- 4H-SiC, Ir dopant on a Si site, 4H, charge state 0, S = 1/2, hexagonal Si site, approximately Cs symmetry: r2SCAN on HSE06 geometries spin population summed over all C atoms 0.41 electrons, spin population summed over all Ir atoms 0.37 electrons, spin population summed over all Si atoms 0.21 electrons